{"compound": "Sc4Ge3", "space_group": "I-43d, #220", "method": "r2SCAN+rVV10", "shear modulus [GPa]": 57, "Young's modulus of elasticity [GPa]": 141}
{"compound": "Li2PbW3O12", "space_group": "P2/c", "method": "r2SCAN+U", "total magnetic moment per atom [μB/atom]": 0.00}
{"compound": "HfNi", "space_group": "Pnma", "method": "DFT (r2SCAN)", "average energy of a set of vacancies [eV]": 2.20}
{"compound": "(11-20) Pt3Au3Zn2Al4 surface", "space_group": "P-3m1, #164", "method": "DFT (r2SCAN)", "surface energy per unit area [J/m^2]": 0.97}
{"compound": "BiTaO4", "space_group": "Pnna", "system": "Zn on Bi's site", "method": "r2SCAN, against HSE06's band edges", "position of the defect's donor level below E_CBM [eV]": 3.78, "Zn acceptor level above the valence band maximum [eV]": 0.67, "deepest defect transition level, from the nearer of the VBM and CBM [eV]": 0.67}
{"compound": "Ca3Dy2O6", "space_group": "C2/m, #12", "method": "hybrid DFT (HSE06)", "remark": "4f levels left out", "calculated minimum direct band gap [eV]": 5.68}
{"compound": "Ba9Hg2Se9", "space_group": "I4/mmm, #139", "method": "r2SCAN+rVV10", "shear modulus [GPa]": 18, "Young's modulus of elasticity [GPa]": 47}
{"compound": "BaY4AcO8", "space_group": "Pmn21", "method": "DFT (r2SCAN)", "bulk modulus [GPa]": 127}
{"compound": "(11-21) Ni6GeSi2 surface", "space_group": "P-62m, #189", "system": "NM calculation", "method": "DFT (r2SCAN)", "surface energy per unit area [J/m^2]": 1.75}
{"compound": "RuZn2H6", "space_group": "R-3, #148", "method": "DFT (r2SCAN)", "E_f [eV per atom]": -0.05}
{"compound": "BaCu2SnSeS3", "space_group": "Ama2, #40", "system": "elements: metals", "method": "DFT (r2SCAN)", "remark": "another defect is cheaper", "energy cost of the most favourable interchange of two atoms of different species [eV]": 1.69}
{"compound": "GdY17FeGa5O36", "space_group": "Cm, #8", "method": "DFT (r2SCAN)", "bulk modulus [GPa]": 149}